1. V_O with added Cl near the a-HfO2/a-In2O3 interface, d_int = 1.0 Å (in a-HfO2, from interface #1): TASK (remark: one site in one model; includes a wider rearrangement of the stack; the same calculation in HSE06 missed its lab check) Fermi level above the amorphous In2O3 VBM at which charge states +3 and +1 have equal formation energy 0.07 eV